Crystal	Symmetry	Functional	Result
ZnSiN2	P3m1	SevenNet-l3i5 (machine-learned potential)	bulk modulus 180 GPa
PdMg2	Fm-3m	DFT-PBE	density of states within about 0.2 eV of the Fermi level 0.329 states/eV per atom; mean Fermi velocity 10.06 10⁵ m/s